Simulation summary

Crystal & Space group & Case & Method & Remark & Result & measured \\
\hline
Ga₂NP & Pmma, No. 51 & - & r²SCAN+D3(BJ) & doubtful: the cells may differ in a second way, such as a distortion that only some of them made, so their differences needn't come from the stated change & ρ 4.919 g/cm^3; lattice parameter a 5.462 Å & - \\
Heusler MnCo₂Ge & - & (001) plane strained biaxially by +0.8% & r2SCAN & - & ρ 8.800 g/cm^3; average distance from each atom to its closest neighbor 2.469 Å; shortest Ge nearest-neighbour distance 2.469 Å; largest Ge–ligand distance in the first coordination shell 2.469 Å; out-of-plane strain ε_⊥ for the (001) orientation -0.841 % & - \\
CrWO₄ & P1̄, No. 2 & - & r2SCAN & - & ρ 7.928 g/cm^3; average distance from each atom to its closest neighbor 1.923 Å; lattice parameter a 4.607 Å; b-axis lattice constant 4.966 Å; cell parameter along the c axis 5.500 Å; mean distance between the chromium site and the 4 closest atoms 1.968 Å & - \\
cubic trihafnium tetranitride & - & (110) plane strained biaxially by -3% & HSE06 & - & ρ 13.50 g/cm^3; average distance from each atom to its closest neighbor 2.154 Å; shortest Hf nearest-neighbour distance 2.140 Å; largest Hf–ligand distance in the first coordination shell 2.619 Å; out-of-plane strain ε_⊥ for the (110) orientation 3.080 % & unstrained Hf3N4 (cubic (c-Hf3N4), I-43d): density = 13.06 g/cm³ \\
Tl₂CuAuI₆ & I4/mmm, No. 139 & - & HSE06 & - & ρ 6.066 g/cm^3; average distance from each atom to its closest neighbor 2.884 Å; lattice parameter a 8.122 Å; cell parameter along the c axis 11.88 Å; mean distance between the thallium site and the 12 closest atoms 4.121 Å & - \\
LaHfAgN & Cmcm & - & r2SCAN & - & ρ 9.498 g/cm^3; average distance from each atom to its closest neighbor 2.488 Å; lattice parameter a 3.469 Å; cell parameter along the c axis 4.477 Å & - \\
WTi₃Se₈ & P6̄m2, No. 187 & - & r²SCAN+D3(BJ) & - & ρ 6.104 g/cm^3; average distance from each atom to its closest neighbor 2.554 Å; lattice parameter a 3.428 Å; cell parameter along the c axis 25.64 Å; mean distance between the titanium site and the 6 closest atoms 2.553 Å & - \\
Ge₂Te₃ & P1, No. 1 & - & r2SCAN & - & ρ 5.584 g/cm^3; average distance from each atom to its closest neighbor 2.776 Å; lattice parameter a 6.359 Å; b-axis lattice constant 6.616 Å; cell parameter along the c axis 9.052 Å; average distance from the Ge site to the atoms in its nearest-neighbour shell 3.200 Å & - \\
Ca2LaInS4 & Imma & Imma order with 46% unlike pairs & r2SCAN & - & ρ 3.744 g/cm^3; average distance from each atom to its closest neighbor 2.874 Å; lattice parameter a 8.268 Å; b-axis lattice constant 8.481 Å; cell parameter along the c axis 11.69 Å & - \\
CrCo₂Ir₂ZnGa₂ & P4mm, No. 99 & - & r2SCAN & - & ρ 12.48 g/cm^3; average distance from each atom to its closest neighbor 2.504 Å; lattice parameter a 4.168 Å; cell parameter along the c axis 5.814 Å; mean distance between the chromium site and the 14 closest atoms 2.705 Å & - \\
MgFePdPt & Pmm2, No. 25 & - & r2SCAN & - & ρ 10.76 g/cm^3; average distance from each atom to its closest neighbor 2.671 Å; lattice parameter a 3.549 Å; b-axis lattice constant 11.41 Å; cell parameter along the c axis 5.819 Å & - \\
Ge₂H₄O₂SSe & Pc, No. 7 & - & HSE06+D3 & - & ρ 3.255 g/cm^3; average distance from each atom to its closest neighbor 1.606 Å; lattice parameter a 5.735 Å; b-axis lattice constant 6.283 Å; cell parameter along the c axis 8.649 Å; β (conventional cell) 106.9 ° & - \\
Fr₃RbK₂Bi₂ & P3m1, No. 156 & - & r2SCAN & - & ρ 4.781 g/cm^3; average distance from each atom to its closest neighbor 3.871 Å; lattice parameter a 6.368 Å; cell parameter along the c axis 12.37 Å; mean distance between the francium site and the 11 closest atoms 4.209 Å & - \\
CsMg₂Hg₂As₃ & Pmmm, No. 47 & - & r2SCAN & - & ρ 6.112 g/cm^3; average distance from each atom to its closest neighbor 2.836 Å; lattice parameter a 4.463 Å; b-axis lattice constant 4.485 Å; cell parameter along the c axis 10.96 Å; mean distance between the mercury site and the 4 closest atoms 2.765 Å & - \\
HfSnW₂O₁₀ & Cm, No. 8 & - & r2SCAN & - & ρ 7.276 g/cm^3; average distance from each atom to its closest neighbor 1.890 Å; lattice parameter a 7.601 Å; b-axis lattice constant 7.598 Å; cell parameter along the c axis 6.559 Å; β (conventional cell) 96.28 ° & - \\
AuCu₂GaTe₄ & Pmm2, No. 25 & - & r2SCAN & - & ρ 6.876 g/cm^3; average distance from each atom to its closest neighbor 2.568 Å & - \\
AuZnAs & P4̄3m, No. 215 & - & r2SCAN & - & ρ 9.636 g/cm^3; average distance from each atom to its closest neighbor 2.645 Å; lattice parameter a 6.149 Å & - \\
Ru₇Ir₃ & P6̄m2, No. 187 & - & PBEsol & - & ρ 15.74 g/cm^3; average distance from each atom to its closest neighbor 2.626 Å; lattice parameter a 2.701 Å; cell parameter along the c axis 21.44 Å; mean distance between the iridium site and the 12 closest atoms 2.692 Å & - \\
WSTe & P6₃mc, No. 186 & - & r²SCAN+D3(BJ) & - & ρ 8.961 g/cm^3; average distance from each atom to its closest neighbor 2.522 Å; lattice parameter a 3.343 Å; cell parameter along the c axis 13.16 Å; mean distance between the tungsten site and the 6 closest atoms 2.569 Å & - \\
Ir₂CdGa & Fm3̄m, No. 225 & - & PBEsol & doubtful & ρ 15.75 g/cm^3 & - \\
AgHg₂GaTe₄ & I4̄, No. 82 & - & PBEsol & - & ρ 7.035 g/cm^3; average distance from each atom to its closest neighbor 2.700 Å; lattice parameter a 6.361 Å; cell parameter along the c axis 12.71 Å; mean distance between the silver site and the 4 closest atoms 2.725 Å & - \\
Hf₂TaMoS₈ & P3m1, No. 156 & - & r²SCAN+rVV10 & - & ρ 6.032 g/cm^3; average distance from each atom to its closest neighbor 2.491 Å; lattice parameter a 3.477 Å; cell parameter along the c axis 23.42 Å; mean distance between the molybdenum site and the 6 closest atoms 2.460 Å & - \\
IrBiTe & Pmn21 & - & r2SCAN & - & ρ 11.88 g/cm^3; average distance from each atom to its closest neighbor 2.674 Å; lattice parameter a 4.133 Å; b-axis lattice constant 5.454 Å; cell parameter along the c axis 6.556 Å; mean distance between the bismuth site and the 4 closest atoms 2.796 Å & IrBiTe (pyrite-type derivative): density = 12.79 g/cm³ (298 K, X-ray density) \\
SrSe₂ & Pnnm, No. 58 & - & HSE06 & - & ρ 4.041 g/cm^3; average distance from each atom to its closest neighbor 2.622 Å; lattice parameter a 5.680 Å; b-axis lattice constant 7.429 Å; cell parameter along the c axis 4.782 Å; mean distance between the strontium site and the 6 closest atoms 3.138 Å & - \\
VPtS₃Se & Pm, No. 6 & - & r²SCAN+rVV10 & - & ρ 6.064 g/cm^3; average distance from each atom to its closest neighbor 2.350 Å; lattice parameter a 5.725 Å; b-axis lattice constant 3.492 Å; cell parameter along the c axis 5.771 Å; β (conventional cell) 92.03 ° & - \\
Sr₂GeO₄ (strontium orthogermanate) & I4/mmm, No. 139 & - & r2SCAN & - & ρ 5.674 g/cm^3; average distance from each atom to its closest neighbor 2.078 Å; lattice parameter a 3.840 Å; cell parameter along the c axis 12.38 Å; mean distance between the strontium site and the 9 closest atoms 2.651 Å & - \\
PtIn₂SnO₆ & R3, No. 146 & - & r2SCAN & - & ρ 8.314 g/cm^3; average distance from each atom to its closest neighbor 2.121 Å; lattice parameter a 5.506 Å; cell parameter along the c axis 14.60 Å; mean distance between the platinum site and the 6 closest atoms 2.205 Å & - \\
Ti₃Se₂Te₄ & P6̄m2, No. 187 & - & r²SCAN+rVV10 & - & ρ 5.595 g/cm^3; average distance from each atom to its closest neighbor 2.719 Å; lattice parameter a 3.659 Å; cell parameter along the c axis 20.78 Å; mean distance between the titanium site and the 6 closest atoms 2.719 Å & - \\
Nb₄TiSe₈Te₂ & P3m1, No. 156 & - & r²SCAN+rVV10 & - & ρ 6.263 g/cm^3; average distance from each atom to its closest neighbor 2.620 Å; lattice parameter a 3.542 Å; cell parameter along the c axis 31.89 Å; mean distance between the niobium site and the 6 closest atoms 2.654 Å & - \\
VRuGa & P6₃/mmc, No. 194 & - & r2SCAN & - & ρ 9.040 g/cm^3; average distance from each atom to its closest neighbor 2.503 Å; lattice parameter a 4.311 Å; cell parameter along the c axis 5.060 Å; mean distance between the ruthenium site and the 11 closest atoms 2.662 Å & - \\
Cu₂ZnZrSe₄ & C2, No. 5 & - & r2SCAN & - & ρ 5.382 g/cm^3; average distance from each atom to its closest neighbor 2.447 Å & - \\
KMnF2Cl2 & P4/mmm & - & r2SCAN & - & ρ 2.797 g/cm^3; average distance from each atom to its closest neighbor 2.288 Å; lattice parameter a 3.890 Å; cell parameter along the c axis 7.963 Å; mean distance between the manganese site and the 4 closest atoms 1.945 Å & - \\